Computed values

r²SCAN run on SiC in F4̄3m, Al substituting for Si at the Si-core Lomer edge dislocation, Burgers vector 1/2⟨110⟩, line along ⟨110⟩, glide plane (001), core structure: 5/7 ring, one defect per 12.3 Å of line (remark: this method missed its lab check in Si; the crystal between the cell's cores is strongly sheared) finished: defect–dislocation binding energy at EF = EV + 0.34 eV, positive for attraction = 0.69 eV, defect–dislocation binding energy at EF = EV + 1.66 eV, positive for attraction = 0.69 eV
HSE06 on r2SCAN geometries run on InP in F4̄3m, In-site Cu at the 90° P-core Shockley partial, Burgers vector 1/6⟨112⟩, line along ⟨110⟩, glide plane (111), core structure: glide set, with the double-period reconstruction, one defect per 16.7 Å of line (remark: the same calculation in r2SCAN missed its lab check in Si; includes the potential of a charged line, which depends on the cell) finished: defect–dislocation binding energy at EF = EV + 0.55 eV, positive for attraction = 0.87 eV, defect–dislocation binding energy at EF = EV + 1.35 eV, positive for attraction = 0.98 eV
HSE06 on r2SCAN geometries run on GaAs in F-43m, interstitial F at the As core of the perfect 60° dislocation, Burgers vector 1/2⟨110⟩, line along ⟨110⟩, glide plane (111), core structure: glide set, with a 5/7 ring and a single period, one defect per 16.0 Å of line (remark: the same calculation in r2SCAN missed its lab check in Si; includes the potential of a charged line, which depends on the cell) finished: segregation energy from the bulk (charge state -1) to the dislocation core (charge state +1), Fermi level at mid-gap, sign chosen so that positive means attraction = 0.83 eV, defect–dislocation interaction energy at defect charge q = -1, with attraction counted as positive = 0.49 eV
HSE06 on r2SCAN geometries run on Si in Fd3̄m, Pd_i at the core of the undissociated screw dislocation, Burgers vector 1/2⟨110⟩, line along ⟨110⟩, core structure: glide set, reconstructed with a double period, one defect per 15.4 Å of line (remark: the same calculation in r2SCAN missed its lab check) finished: defect–dislocation interaction energy at defect charge q = 0, with attraction counted as positive = 1.14 eV